Calculated properties

With HSE06, we obtain for Mg5SbZn3S9 (P1) (far pair) (remark: doubtful: the cell, or its vacuum, may be too small for this result) a defect–defect interaction energy (negative if attractive) of -0.087 eV.

Calculations on TaTi7N4 (Immm, No. 71) (dopants close together) with PET-OMat-S (machine-learned potential) yield a defect–defect interaction energy (negative if attractive) of 0.104 eV.

With optB88-vdW, we obtain for Ca2Rh2In7Sn (Pmm2, No. 25) (intermediate defect pair) (remark: doubtful: it includes the strain energy of another functional's geometry) a defect–defect interaction energy (negative if attractive) of 0.077 eV.

With MS-B86bl, we obtain for Mg2Cu4Si2S2SbTe5 (P1, No. 1) (dopants close together) (remark: doubtful: it includes the strain energy of another functional's geometry) a defect–defect interaction energy (negative if attractive) of -0.308 eV.

Calculations on Sn2Ge2AsO7 (Cm, No. 8) (dopants on mutually distant sites) with MS1 (remark: doubtful: it includes the strain energy of another functional's geometry) yield a defect–defect interaction energy (negative if attractive) of -1.567 eV.

With r2SCAN, we obtain for Rb3K3Pd3SiC5 (P3) (far pair) a defect–defect interaction energy (negative if attractive) of -0.532 eV.

With r2SCAN+D3(BJ), we obtain for Zr2Pt4S6AsSe5 (Cm) (far pair) (remark: doubtful: the result may have an error that comes from the set-up or the analysis) a defect–defect interaction energy (negative if attractive) of 1.526 eV.

Calculations on Zr6Si2O15F (P1, No. 1) (intermediate defect pair) with PET-OMat-S+D3(BJ) (machine-learned potential) yield a defect–defect interaction energy (negative if attractive) of 2.040 eV.

With rVV10, we obtain for Bi3Sb3O3AsS5 (Cm, No. 8) (dopants close together) (remark: doubtful: the cells may differ in a second way, such as a distortion that only some of them made, so their differences needn't come from the stated change) a defect–defect interaction energy (negative if attractive) of -0.184 eV.

Calculations on Zn2Si33C35 (P1, No. 1) (dopants close together) with PBEsol yield a defect–defect interaction energy (negative if attractive) of -0.572 eV.

Calculations on ordered PdAl0.875Ga0.125 (I4/mmm, No. 139) (dopants close together) with PET-OMat-S (machine-learned potential) yield a defect–defect interaction energy (negative if attractive) of -0.009 eV.

Calculations on Sc4Sn2S7N (Immm, No. 71) (dopants on mutually distant sites) with SCAN (remark: doubtful: it includes the strain energy of another functional's geometry) yield a defect–defect interaction energy (negative if attractive) of 0.335 eV.

With HSE06, we obtain for Sr8Cu7Pd (Pmm2) (middle pair) (remark: doubtful: it includes the strain energy of another functional's geometry) a defect–defect interaction energy (negative if attractive) of 0.096 eV.

Calculations on Sn2Bi10Se9O12 (P1, No. 1) (dopants close together) with PET-OMat-S (machine-learned potential) (remark: doubtful: the cells may differ in a second way, such as a distortion that only some of them made, so their differences needn't come from the stated change) yield a defect–defect interaction energy (negative if attractive) of -0.103 eV.

Calculations on Y2Sc2CdIn11 (Cm) (far pair) with PBEsol (remark: doubtful: the reference from which the result counts may be unsound) yield a defect–defect interaction energy (negative if attractive) of -0.093 eV.

With LDA, we obtain for Cs6Li9S2Br13 (P1, No. 1) (intermediate defect pair) (remark: doubtful: it includes the strain energy of another functional's geometry) a defect–defect interaction energy (negative if attractive) of -2.282 eV.